Computed values

With PBEsol+DMFT, we obtain for MgMnSe2 (P-4m2, no. 115) (ε_biax = -1% in the (001) plane) a calculated band gap of 2.58 eV.
Calculations on LiCuGeSe3 (P1, no. 1) with DFT (PBEsol) yield a volume of 21.9 Å³/atom.
Calculations on BaAgN (C2/c, no. 15) with HSE12s yield a calculated band gap of 1.21 eV.
Calculations on Sr4PdCuZn2 (P-62m) with hybrid DFT (HSE06) (remark: doubtful: it includes the strain energy of another functional's geometry) yield an energy relative to the P-6m2 order of 1.440 meV/atom.
With DFT (PBEsol), we obtain for Sc5AuAg4 (P4/mmm, no. 123) an elastic constant C33 of 120.5 GPa, an elastic constant C44 of 49.67 GPa, a Poisson's ratio (Hill average) of 0.354, a longitudinal speed of sound in a polycrystal of 4.318 km/s, a transverse speed of sound in a polycrystal of 2.054 km/s and an elastic Debye temperature of 256.5 K.
With RS-DDH, we obtain for Mg2Al2O5 (P63/mmc) a calculated band gap of 6.70 eV.
With r2SCAN+rVV10, we obtain for MnPdPtO6 (P-31c, no. 163) (ferromagnetic) a lattice constant a of 5.225 Å, a lattice constant c of 8.415 Å, a density of 7.553 g/cm³ and a mean distance to the nearest neighbour of 1.947 Å.
Calculations on Sc5MnPd4 (P4/mmm, no. 123) (antiferromagnetic order between adjacent (110) planes) with DFT (PBEsol) yield a volume of 17.0 Å³/atom.
Calculations on InYAl (P-62m, no. 189) with DFT (r2SCAN) yield a density of 5.463 g/cm³, a mean distance to the nearest neighbour of 2.880 Å, a lattice constant a of 7.502 Å, a lattice constant c of 4.316 Å and a mean distance from the Al site to its 9 nearest neighbours of 3.005 Å.
With hybrid DFT (HSE06), we obtain for Sc2Ni6B (Fm-3m) a volume of 11.8 Å³/atom.
Calculations on Sc3Ag2In (P4/mmm, no. 123) (using the Sc3Zn2In cell parameters) with BEEF-vdW yield a density of states within about 0.2 eV of the Fermi level of 0.940 states/eV per atom.
With SCAN, we obtain for Ti2WSi3C6 (P3m1, no. 156) (remark: doubtful: it includes the strain energy of another functional's geometry) an energy of formation of -0.07 eV/atom.